DFT results

r2SCAN gives orthorhombic V₂ScKF₁₀ in Pmma, orthorhombic a net magnetic moment μ of 0.0 μ_B/atom. PBEsol gives hexagonal FeNbB in P6̄2m, hexagonal (remark: doubtful) a net magnetic moment μ of 0.0 μ_B/atom. r2SCAN gives tetragonal Co₂NiNb in P4/mmm, tetragonal (on the lattice of NbRhCo2) a net magnetic moment μ of 0.2 μ_B/atom. HSEsol gives monoclinic VTa₂MoO₈ in Cm, monoclinic (+1% biaxial strain in the (001) plane, other dimensions held) a net magnetic moment μ of 0.2 μ_B/atom. PBEsol gives orthorhombic MnNi in Amm2, orthorhombic (at 5 GPa) a net magnetic moment μ of 0.0 μ_B/atom. r2SCAN gives L10 FeNi (+2% biaxial strain in the (001) plane) a net magnetic moment μ of 1.8 μ_B/atom. Experimentally, unstrained Fe0.5Ni0.5 (alloy, Fm-3m) has a saturation moment per atom of 1.56 μB (single crystal, 300 K, disordered, volume magnetization). LDA gives tetragonal FeMnMo₄B₄ in P4/m, tetragonal a net magnetic moment μ of 0.3 μ_B/atom. PBE predicts that trigonal Co₃HgMg₂O₆ in P3m1, trigonal has a net magnetic moment μ of 0.5 μ_B/atom. PBE predicts that rhombohedral Fe₆LiGe₄ in R3̄m, rhombohedral has a net magnetic moment μ of 0.0 μ_B/atom. r2SCAN predicts that rhombohedral Sn₄Ir₃Fe in R3, rhombohedral (remark: not the ground state) has a net magnetic moment μ of 0.2 μ_B/atom. PBEsol predicts that orthorhombic Ni₃Co₃Fe₂ in Pmmm, orthorhombic (+2.4% uniaxial strain along [100]) has a net magnetic moment μ of 1.5 μ_B/atom. SCAN predicts that monoclinic Cr₂Hg₄As₃I₃ in Pm, monoclinic (spins ferromagnetic) has a net magnetic moment μ of 0.7 μ_B/atom. PBE gives rhombohedral Co₂RhNi in R3̄m, rhombohedral a net magnetic moment μ of 1.2 μ_B/atom. PBEsol predicts that GdFeO3-type lanthanum vanadite (+1% biaxial strain in the (001) plane, other dimensions held) has a net magnetic moment μ of 0.4 μ_B/atom. PBEsol gives trigonal SnZnCu₂O₄ in P3̄m1, trigonal a net magnetic moment μ of 0.0 μ_B/atom. PBE+U predicts that monoclinic FeTlNa₂F₆ in P2₁/c, monoclinic has a net magnetic moment μ of 0.5 μ_B/atom. AM05 gives monoclinic FeTaO₄ (iron(III) tantalate) in P2₁/c, monoclinic (+2.4% uniaxial strain along [100]) a net magnetic moment μ of 0.0 μ_B/atom. HSEsol gives Ba2HfMnO6 in P4/mmm (remark: not the ground state) a net magnetic moment μ of 0.3 μ_B/atom. LDA predicts that monoclinic Ni₄SiPd₃ in Pm, monoclinic (spins alternating (010) planes) has a net magnetic moment μ of 0.0 μ_B/atom. revTPSS predicts that spinel mercury chromium sulfide has a net magnetic moment μ of 0.9 μ_B/atom. When it is measured, the saturation moment per atom is 0.764 μB (spinel). r2SCAN gives MnNiP in P-62m (+1.6% biaxial strain in the (11-20) plane) a net magnetic moment μ of 1.0 μ_B/atom. r2SCAN gives Na6Fe5Ag2O10 in P1 a net magnetic moment μ of 0.1 μ_B/atom. LDA+SOC gives rhombohedral AgCrS₂ (silver chromium disulfide) in R3m, rhombohedral (spins ferromagnetic) a net magnetic moment μ of 0.7 μ_B/atom. HSE06 gives tetragonal RuTiBa₂O₆ in P4/mmm, tetragonal (+1.5% biaxial strain in the (100) plane, other dimensions held) (remark: doubtful) a net magnetic moment μ of 0.0 μ_B/atom. PBE+U predicts that triclinic Co₂BaGe₂O₈ in P1, triclinic has a net magnetic moment μ of 0.6 μ_B/atom. r2SCAN gives triclinic Co₃Cr₂V₄O₁₈ in P1̄, triclinic a net magnetic moment μ of 0.2 μ_B/atom. PBEsol gives an isolated sheet of NiCl₂ (nickel chloride) a net magnetic moment μ of 0.7 μ_B/atom. PBEsol gives rhombohedral CoGe (cobalt monogermanide) in R3̄m, rhombohedral a net magnetic moment μ of 0.1 μ_B/atom. AM05+U gives tetragonal FeCaF₄ in I4/mcm, tetragonal a net magnetic moment μ of 0.7 μ_B/atom. PBEsol gives tetragonal MoCuBa₂Se₆ in I4/m, tetragonal a net magnetic moment μ of 0.1 μ_B/atom. RPBE predicts that antiperovskite NiFe₃N (at 6 GPa) has a net magnetic moment μ of 1.4 μ_B/atom. In the lab, NiFe3N (Pm-3m) at ambient pressure shows a saturation moment per atom of 1.44 μB. PBEsol gives orthorhombic Ti₂TaHfO₈ in Pmmm, orthorhombic (-1% biaxial strain in the (001) plane) a net magnetic moment μ of 0.0 μ_B/atom.